Relaxed structures from a DFT study of these cases:
- the reaction Zr(NH3)* + NH3(g) → Zr(NH3)2* at a top Zr atom (originally bonded to 6 F; already out on the surface, 6.4 Å from its lattice site) on fluorinated monoclinic ZrO2(-111), with 18.0 F per nm²
- the reaction Zr(NH3)2* + 4 F* → Zr vacancy + ZrF4(NH3)2(g) at a top Zr atom (originally bonded to 6 F; already out on the surface, 6.4 Å from its lattice site) on fluorinated monoclinic ZrO2(-111), with 18.0 F per nm²
- the reaction Zr* + 4 F* → Zr vacancy + ZrF4(g) at a top Zr atom (originally bonded to 6 F; already out on the surface, 6.4 Å from its lattice site) on fluorinated monoclinic ZrO2(-111), with 18.0 F per nm²
- the reaction Zr* + 4 F* + 2 NH3(g) → Zr vacancy + ZrF4(NH3)2(g) at a top Zr atom (originally bonded to 6 F; already out on the surface, 6.4 Å from its lattice site) on fluorinated monoclinic ZrO2(-111), with 18.0 F per nm²
- a top Zr atom (originally bonded to 6 F; already out on the surface, 6.4 Å from its lattice site) carrying 1 NH3 on fluorinated monoclinic ZrO2(-111), with 18.0 F per nm²
- a top Zr atom (originally bonded to 6 F; already out on the surface, 6.4 Å from its lattice site) carrying 2 NH3 on fluorinated monoclinic ZrO2(-111), with 18.0 F per nm²

They can include metastable forms and reference structures, such as a clean host or a free molecule. Learned potentials proposed many of the starting structures, and made any amorphous part.

A slab (F48H6N2O48Zr36), relaxed in r2SCAN+rVV10 with the first 48 atoms held:
140
Lattice="11.9703 0 0 -4.9808 11.1149 0 0 0 30" pbc="T T F"
F 9.416 1.998 6.005
F 3.769 5.708 6.004
F -1.879 9.416 6
F 6.556 1.361 6.582
F 0.907 5.067 6.582
F 7.224 8.771 6.582
F 2.499 2.951 6.812
F 8.819 6.657 6.812
F 3.168 10.36 6.813
F -0.054 2.424 6.918
F 6.268 6.127 6.92
F 0.618 9.832 6.919
F 1.662 0.015 7.116
F 7.983 3.722 7.116
F 2.332 7.427 7.116
F 10.669 0.321 7.457
F 5.018 4.027 7.457
F -0.633 7.733 7.457
Zr 9.733 2.516 7.792
Zr 4.082 6.221 7.793
Zr -1.568 9.925 7.79
O 4.276 0.652 7.855
O -1.375 4.358 7.854
O 4.945 8.062 7.856
Zr 6.382 0.217 8.083
Zr 0.73 3.923 8.081
Zr 7.05 7.628 8.082
Zr 3.832 2.529 8.253
Zr -1.818 6.235 8.253
Zr 4.502 9.94 8.254
F 8.421 0.907 8.529
F 2.77 4.612 8.528
F -2.88 8.319 8.529
Zr 0.496 0.382 8.725
Zr 6.815 4.087 8.724
Zr 1.165 7.793 8.724
F 1.828 2.098 8.913
F 8.149 5.802 8.914
F 2.499 9.507 8.915
O 5.924 2.207 8.965
O 0.273 5.912 8.964
O 6.593 9.617 8.966
O -0.662 2.122 9.224
O 5.658 5.827 9.225
O 0.008 9.533 9.225
O 8.57 3.279 9.473
O 2.92 6.984 9.473
O -2.73 10.69 9.473
O 3.825 2.961 10.221
O -1.79 6.655 10.197
O 4.529 10.412 10.188
O 6.638 0.246 10.509
O 7.339 7.648 10.499
O 1.017 3.923 10.556
O 0.227 0.299 10.824
O 6.55 4.01 10.839
O 0.895 7.706 10.841
Zr 6.208 9.419 11.109
Zr 5.514 2.055 11.153
Zr -0.059 5.72 11.152
O 4.922 7.867 11.212
O 4.239 0.459 11.332
Zr -0.264 2.353 11.293
O -1.38 4.155 11.343
Zr 6.032 6.067 11.326
Zr 0.392 9.777 11.332
Zr 8.622 3.57 11.55
Zr 2.961 7.239 11.543
Zr -2.689 10.972 11.523
O 9.744 1.741 11.635
O 4.079 5.437 11.574
O -1.575 9.151 11.589
Zr 8.416 0.169 11.732
Zr -2.866 7.56 11.727
Zr 2.8 3.866 11.878
O 2.44 9.352 12.023
O 1.77 1.877 12.116
O 8.097 5.628 12.052
O 7.299 1.969 12.323
O -3.989 9.37 12.329
O 1.697 5.68 12.356
O -1.178 6.637 12.672
O 5.13 10.28 12.666
O 4.51 2.927 12.753
F -0.235 2.619 13.383
O 6.03 6.373 13.393
O 0.495 10.114 13.421
O 3.489 7.663 13.558
O 8.769 3.735 13.672
O -2.308 11.009 13.698
O 8.135 0.074 13.939
O -3.244 7.451 13.897
O 2.351 3.693 14.029
F 0.844 7.567 14.013
O 0.185 0.089 14.145
Zr 7.729 5.474 14.171
Zr 2.257 9.224 14.156
Zr 1.453 1.71 14.284
F -0.067 5.083 14.342
Zr 7.755 2.17 14.515
Zr -3.555 9.444 14.483
O 6.487 3.856 14.633
Zr -1.205 6.955 14.642
F 6.282 8.822 14.554
Zr 5.264 10.85 14.594
F 5.717 1.37 14.692
Zr 4.516 3.45 14.838
F 9.836 1.673 14.942
O 3.963 5.379 15.017
Zr 1.816 5.6 14.981
Zr 4.872 7.161 15.058
O -1.539 8.938 15.082
Zr -0.616 10.775 15.056
F 3.368 1.674 15.229
F 4.036 9.353 15.432
F 9.433 5.648 15.503
F 6.753 6.328 15.782
F 2.596 7.378 15.79
F 1.19 9.811 15.797
F 0.644 2.252 15.954
F -3.113 11.024 16.04
F 0.125 6.644 16.155
F 7.712 1.962 16.411
F 7.956 8.859 16.434
F 6.074 10.719 16.541
F 1.835 4.624 16.595
F 4.679 3.186 16.735
F 4.933 7.516 16.974
F -0.608 11.109 16.955
H 1.797 2.14 17.805
Zr -4.18 10.558 17.868
H 3.102 1.151 17.981
H 5.929 8.355 18.162
N 2.142 1.311 18.288
N 6.548 8.837 18.822
F -2.81 9.69 18.87
F 11.686 0.444 19.091
H 7.176 8.138 19.205
H 2.16 1.527 19.279
H 5.976 9.19 19.582
